Compound	Symmetry	System	Functional	Result
tetradymite Bi₂Te₂S	-	under uniaxial strain of -3% in the [112̄0] direction, other dimensions fixed	rVV10	lowest optical phonon at the zone centre (negative if imaginary) 35.72 cm⁻¹
NbSn₃S₈	P3̄m1	at p = 0.5 GPa	r2SCAN+D3(BJ)	lowest optical phonon at the zone centre (negative if imaginary) -71.64 cm⁻¹
Zr₂WSi₆	C222	-	DFT (PBEsol)	lowest optical phonon at the zone centre (negative if imaginary) 107.3 cm⁻¹
stannite Cu₂CdSnTe₄	-	uniaxially strained by +1.6% along [001]	DFT (r2SCAN)	lowest optical phonon at the zone centre (negative if imaginary) 44.66 cm⁻¹
Hf3C2	P-3m1	on the lattice of Sc3C2	DFT (r2SCAN)	lowest optical phonon at the zone centre (negative if imaginary) 73.62 cm⁻¹
BaRaPd₂O₆	P3m1	-	PET-MAD-S 1.6 (machine-learned potential)	lowest optical phonon at the zone centre (negative if imaginary) 61.63 cm⁻¹
Pd₂AuZn₃	P4/mmm	-	PET-OMAD-S (machine-learned potential)	lowest optical phonon at the zone centre (negative if imaginary) 61.24 cm⁻¹
Ta₅Cu	C2/m	-	DFT (PBEsol)	lowest optical phonon at the zone centre (negative if imaginary) 98.49 cm⁻¹
Ca2In3GaTe8	Pm	+3.6% biaxial strain in the (010) plane	DFT (r2SCAN)	lowest optical phonon at the zone centre (negative if imaginary) 21.66 cm⁻¹
lithium gallium telluride	P3m1	-	rVV10	lowest optical phonon at the zone centre (negative if imaginary) -53.53 cm⁻¹
ZnIn₄N₄S	R3m	under biaxial strain of +2% in the (0001) plane, other dimensions fixed	PET-OMAD-S (machine-learned potential)	lowest optical phonon at the zone centre (negative if imaginary) 42.51 cm⁻¹
IrPS	P213	+3.6% uniaxial strain along [001], other dimensions held	DFT (r2SCAN)	lowest optical phonon at the zone centre (negative if imaginary) 131.0 cm⁻¹
LaCuO₃	R3̄c	uniaxially strained by +1.2% along [112̄0]	DFT (r2SCAN)	lowest optical phonon at the zone centre (negative if imaginary) 69.82 cm⁻¹
WAg₂Cu	Pmmm	-	PET-MAD-S 1.6 (machine-learned potential)	lowest optical phonon at the zone centre (negative if imaginary) 46.12 cm⁻¹
Co₂MnNiB₂	Fmm2	+0.75% shear deformation between [001] and [100]	MACE-MPA-0 (machine-learned potential)	lowest optical phonon at the zone centre (negative if imaginary) 138.4 cm⁻¹
AlPdGa	P6̄m2	-	DFT (PBEsol)	lowest optical phonon at the zone centre (negative if imaginary) 44.20 cm⁻¹
Si₂MoVN₄	P3m1	-	MACE-MPA-0 (machine-learned potential)	lowest optical phonon at the zone centre (negative if imaginary) -44.27 cm⁻¹
Al₃B₃As₄Sb₂	P3m1	under biaxial strain of +1.5% in the (0001) plane, other dimensions fixed	SevenNet-l3i5+D3(BJ) (machine-learned potential)	lowest optical phonon at the zone centre (negative if imaginary) 34.54 cm⁻¹
Ge₅SSe₃Te	R3m	at p = 6 GPa	DFT (r2SCAN)	lowest optical phonon at the zone centre (negative if imaginary) 50.49 cm⁻¹
PbReF6	R-3	-	MACE-MPA-0 (machine-learned potential)	lowest optical phonon at the zone centre (negative if imaginary) 43.58 cm⁻¹
δ′-dititanium nitride	I4₁/amd	under biaxial strain of -3% in the (100) plane, other dimensions fixed	GFN1-xTB (tight binding)	lowest optical phonon at the zone centre (negative if imaginary) 213.7 cm⁻¹
B₂NP	I4̄2d	uniaxially strained by +1% along [100]	DFT (r2SCAN)	lowest optical phonon at the zone centre (negative if imaginary) 409.9 cm⁻¹; mean lattice thermal conductivity at 300 K 174.1 W/(m K); lattice thermal conductivity across the c axis at 300 K 179.0 W/(m K); lattice thermal conductivity along the c axis at 300 K 164.4 W/(m K); mean lattice thermal conductivity at 300 K with a single isotope of each element 187.5 W/(m K)
TiRuPdGa	I4̄m2	-	hybrid DFT (HSE06)	lowest optical phonon at the zone centre (negative if imaginary) 139.8 cm⁻¹
COS	R3m	at 3 GPa	DFT (LDA)	lowest optical phonon at the zone centre (negative if imaginary) 162.7 cm⁻¹
BaAuSn	P63/mmc	-0.75% biaxial strain in the (11-20) plane	PET-MAD-S 1.6 (machine-learned potential)	lowest optical phonon at the zone centre (negative if imaginary) 44.61 cm⁻¹
Cs₄ZnSb₂	R3̄m	using the Fr₄ZnSb₂ cell parameters	PET-MAD-S 1.6 (machine-learned potential)	lowest optical phonon at the zone centre (negative if imaginary) 26.26 cm⁻¹
FrRbAg₂Te₂	P3̄m1	at p = 3 GPa	DFT (PBEsol)	lowest optical phonon at the zone centre (negative if imaginary) 45.78 cm⁻¹
HfTiCu	I4mm	uniaxially strained by -3% along [100]	DFT (r2SCAN)	lowest optical phonon at the zone centre (negative if imaginary) 138.8 cm⁻¹
TiVPd2Si4	P4/mmm	-	hybrid DFT (HSE06)	lowest optical phonon at the zone centre (negative if imaginary) 59.76 cm⁻¹
yttrium(III) sulfide	Fddd	-	DFT (PBEsol)	lowest optical phonon at the zone centre (negative if imaginary) 50.04 cm⁻¹
Cs₂RbMg₃H₉	R3̄m	uniaxially strained by -3% along [112̄0]	hybrid DFT (HSE06)	lowest optical phonon at the zone centre (negative if imaginary) 55.92 cm⁻¹
NbRu₂	I4/mmm	-	DFT (PBEsol)	lowest optical phonon at the zone centre (negative if imaginary) 74.56 cm⁻¹